monoclinic hafnia, C–F defect pair (C(O)–F(O)) by PBE0 (remark: C_O–F_O(+7) has rearranged away from the named sites; C_O–F_O(+7) may not be converged; the host may rearrange around C_O(+6); C_O(+6) may not be converged) -> binding energy (positive if they attract) (C_O(+6) + F_O(+1) → C_O–F_O(+7)) -1.21 eV